Computed values

Q: What does MS-B86bl give for Al5P4As in I-4m2 (-3.6% uniaxial strain along [100])?
A: The E_strain is 11.83 meV per atom and the stress along the uniaxial loading direction (positive for tension) is -4.973 GPa.

Q: What does AM05 give for RbBrF2 in P63/mmc (+1% biaxial strain in the (0001) plane)?
A: The E_strain is 0.336 meV per atom and the mean in-plane stress σ_∥ (positive = tensile) is 0.197 GPa.

Task: estimate the DFT-PBEsol result for 27R-SiC in R3m (-1% uniaxial strain along [0001]).
Answer: E_strain 1.742 meV per atom and stress along the uniaxial loading direction (positive for tension) -5.420 GPa

Q: What does DFT-r2SCAN give for Cs₃FrBr₄ in Cmmm (-1.5% biaxial strain in the (010) plane)?
A: The E_strain is 2.378 meV per atom and the mean in-plane stress σ_∥ (positive = tensile) is -0.534 GPa.